DFT results

Task: estimate the optB88-vdW result for MnAg8 in I4/mmm (remark: not the ground state).
Answer: density of states within about 0.2 eV of the Fermi level 0.426 states/eV per atom, spin polarisation near the Fermi level -35.11 % and largest spin moment on one atom 4.006 μB

Q: What does HSE03+SOC give for Nb4C3N in Cmmm?
A: The density of states within about 0.2 eV of the Fermi level is 0.252 states/eV per atom.

Q: What does PBEsol give for the Ag-Cu-Al compound Ag3CuAl4 in P4/mmm?
A: The density of states within about 0.2 eV of the Fermi level is 0.362 states/eV per atom, the elastic constant C11 is 157.4 GPa, the elastic constant C12 is 80.11 GPa, the elastic constant C13 is 91.64 GPa, the elastic constant C33 is 125.0 GPa and the elastic constant C44 is -7.67 GPa.

Q: What does PBEsol give for Au2Cu2SnSb (gold copper tin antimonide) in R3m?
A: The density of states within about 0.2 eV of the Fermi level is 0.351 states/eV per atom, the Drude plasma energy (mean over directions) is 5.474 eV, the Drude plasma energy (in the basal plane) is 5.981 eV, the Drude plasma energy (along c) is 4.282 eV, the resistivity times mean free path, ρλ (mean over directions) is 14.28 10⁻¹⁶ Ω m² and the resistivity times mean free path, ρλ (in the basal plane) is 12.33 10⁻¹⁶ Ω m².

Task: estimate the LAK result for Ir4N in Pm-3m (on the lattice of Co4N).
Answer: density of states within about 0.2 eV of the Fermi level 0.940 states/eV per atom

Task: estimate the TM result for the Mg-Y-Co compound MgY2Co2 in Immm (at 1.5 GPa).
Answer: density of states within about 0.2 eV of the Fermi level 0.584 states/eV per atom

Task: estimate the revTPSS result for B2 VRu.
Answer: density of states within about 0.2 eV of the Fermi level 1.571 states/eV per atom and mean Fermi velocity 3.090 10⁵ m/s

Q: What does r2SCAN give for the Hf-Sc-Ni compound HfSc3Ni2 in Fmm2?
A: The density of states within about 0.2 eV of the Fermi level is 1.494 states/eV per atom.

Q: What does r2SCAN+SOC give for the V-W compound V4W in R-3m?
A: The density of states within about 0.2 eV of the Fermi level is 1.371 states/eV per atom.

Q: What does r2SCAN+rVV10 give for Au3Al2 in I4/mmm?
A: The density of states within about 0.2 eV of the Fermi level is 0.251 states/eV per atom.

Q: What does HSE12s+SOC give for Ba2MgIn3 in Cm (at 1.5 GPa)?
A: The density of states within about 0.2 eV of the Fermi level is 0.444 states/eV per atom.

Task: estimate the r2SCAN result for SrPtAgGe2 (strontium platinum silver germanide) in I-4m2.
Answer: density of states within about 0.2 eV of the Fermi level 0.460 states/eV per atom, shear modulus (Hill average) 34.56 GPa, Young's modulus (Hill average) 91.21 GPa, elastic constant C11 143.2 GPa, elastic constant C12 39.95 GPa and elastic constant C13 66.39 GPa

Q: What does r2SCAN give for the Ta-Nb compound TaNb in Fd-3m?
A: The density of states within about 0.2 eV of the Fermi level is 1.347 states/eV per atom, the mean Fermi velocity is 5.631 10⁵ m/s, the Drude plasma energy (mean over directions) is 8.901 eV and the resistivity times mean free path, ρλ (mean over directions) is 4.194 10⁻¹⁶ Ω m².

Q: What does HSE06 give for V in Im-3m?
A: The density of states within about 0.2 eV of the Fermi level is 1.315 states/eV per atom and the mean Fermi velocity is 5.226 10⁵ m/s.

Task: estimate the WC result for Ta2P3 (tantalum phosphide) in P-6m2.
Answer: density of states within about 0.2 eV of the Fermi level 0.644 states/eV per atom

Task: estimate the rVV10 result for MoTeS4 in P2/m (+2% biaxial strain in the (100) plane) (remark: doubtful: it relaxed to a cell whose proportions differ from the given one's by over 8%).
Answer: density of states within about 0.2 eV of the Fermi level 0.542 states/eV per atom, spin polarisation near the Fermi level -10.01 %, largest spin moment on one atom 0.448 μB, energy relative to the unstrained cell 7.399 meV/atom and mean in-plane stress, positive in tension 2.521 GPa

Q: What does r2SCAN give for Pd3S2 (palladium sulfide) in R32?
A: The density of states within about 0.2 eV of the Fermi level is 0.362 states/eV per atom, the Drude plasma energy (mean over directions) is 3.223 eV, the Drude plasma energy (in the basal plane) is 3.165 eV, the Drude plasma energy (along c) is 3.334 eV, the resistivity times mean free path, ρλ (mean over directions) is 21.98 10⁻¹⁶ Ω m² and the resistivity times mean free path, ρλ (in the basal plane) is 22.35 10⁻¹⁶ Ω m².

Task: estimate the HSE06 result for La2YSc in Pmmm.
Answer: density of states within about 0.2 eV of the Fermi level 0.860 states/eV per atom and mean Fermi velocity 4.365 10⁵ m/s

Task: estimate the mBEEF result for ZrTa2NbSi2 (zirconium tantalum niobium silicide) in Cm.
Answer: density of states within about 0.2 eV of the Fermi level 0.603 states/eV per atom

Task: estimate the SG4 result for La3Bi2Te (lanthanum bismuth telluride) in Immm.
Answer: density of states within about 0.2 eV of the Fermi level 0.368 states/eV per atom

Q: What does MS1 give for Nb3CrC4 (niobium chromium carbide) in Pm-3m (+2% biaxial strain in the (001) plane)?
A: The density of states within about 0.2 eV of the Fermi level is 0.293 states/eV per atom, the spin polarisation near the Fermi level is -6.92 %, the largest spin moment on one atom is 2.434 μB, the energy relative to the unstrained cell is 18.19 meV/atom and the mean in-plane stress, positive in tension is 13.08 GPa.

Task: estimate the r2SCAN result for Si5CGe4 in R3m.
Answer: density of states within about 0.2 eV of the Fermi level 0.050 states/eV per atom

Task: estimate the r2SCAN-L result for WAlO4 (tungsten aluminum oxide) in Cmmm (+2% biaxial strain in the (001) plane).
Answer: density of states within about 0.2 eV of the Fermi level 0.186 states/eV per atom, energy relative to the unstrained cell 11.73 meV/atom and mean in-plane stress, positive in tension 9.793 GPa

Task: estimate the rVV10 result for Hf2SSe2Te in P3m1.
Answer: density of states within about 0.2 eV of the Fermi level 0.230 states/eV per atom, shear modulus (Hill average) 21.34 GPa, Young's modulus (Hill average) 53.01 GPa, elastic constant C11 101.3 GPa, elastic constant C12 21.39 GPa and elastic constant C13 12.28 GPa